First-principles data

Calculations on rhombohedral NaO6PaSrZr (space group R3) with HSE06 yield a computed band gap Eg of 5.5 eV.
Calculations on UO2(SO4) (space group C2/m) with r2SCAN+rVV10 yield a density ρ of 5.18 g cm⁻³, a formation energy with respect to competing phases of 40 meV atom⁻¹ and a crystal binding energy relative to isolated atoms of 5.61 eV atom⁻¹. Experimentally, UO2(SO4) (phase not stated) has a density of 5.24 g/cm³.
Calculations on TiWN3 (space group Cmcm) with PBEsol yield an E_f of -0.9 eV atom⁻¹.
With band alignment (HSE06, as a correction to r2SCAN), we obtain for the (100) triclinic Nd2O7Si2 surface (space group P-1) (against: SiC) (remark: about 0.3 eV more on a face of like energy; 4f levels left out) a HSE06 hole injection barrier from cubic SiC of 1.79 eV and a minimum band offset relative to cubic SiC at the most stable surface (HSE06) of 1.79 eV.
With r2SCAN, we obtain for hexagonal LiNbO2 (space group P6_3/mmc) an elastic shear modulus of 87 GPa and an elastic modulus of 221 GPa.
Calculations on trigonal CuI4Lu (space group P-3) with HSE06 yield an E_f of -1.2 eV atom⁻¹.
With r2SCAN, we obtain for tetragonal AlMg7O7 (space group P4/mmm) a density ρ of 3.45 g cm⁻³, a formation energy with respect to competing phases of 111 meV atom⁻¹, a crystal binding energy relative to isolated atoms of 5.03 eV atom⁻¹ and a density of states at the Fermi level of 0.03 per eV per atom.
With DD-RSH-CAM, as a correction to r2SCAN+rVV10, we obtain for the (11-22) hexagonal Na2Se surface (space group P6_3/mmc) (against: water) an IP (DD-RSH-CAM) of 5.84 eV and an EA (DD-RSH-CAM) of 1.94 eV.
With r2SCAN, we obtain for tetragonal Al13Hf2NaSiTa2 (space group P4/nmm) an elastic shear modulus of 80 GPa and an elastic modulus of 190 GPa.
Calculations on vaterite-type BO3Y (space group C2/c) with r2SCAN's harmonic phonons yield a ΔEg(ZPR) at fixed lattice constants with r²SCAN phonons of -683 meV and a ΔEg(300 K) at fixed lattice parameters with r2SCAN phonons of -793 meV.
Calculations on monoclinic La4O21PbRb3Ta5 (space group P2_1/m) with r2SCAN yield an E_f of -3.1 eV atom⁻¹.
With HSE06+D3, we obtain for cubic CsK2Sb a computed band gap Eg of 2.0 eV. When CsK2Sb (Fm-3m) is measured, the band gap is 1.0 eV.
Calculations on rhombohedral Mo6N2PtZn3 (space group R32) with r2SCAN yield a total magnetic moment per atom of 0.0 μB/atom.
With r2SCAN+rVV10, we obtain for rhombohedral As2Ca3Se2Zn2 (space group R-3m) a density ρ of 4.52 g cm⁻³, a formation energy with respect to competing phases of 2 meV atom⁻¹ and a crystal binding energy relative to isolated atoms of 3.88 eV atom⁻¹.
With r2SCAN+rVV10, we obtain for Y2O2Se (space group P-3m1) an elastic shear modulus of 69 GPa and an elastic modulus of 174 GPa.
With r2SCAN, we obtain for La4AlTe3 (space group I4/mmm) an elastic shear modulus of 28 GPa and an elastic modulus of 72 GPa.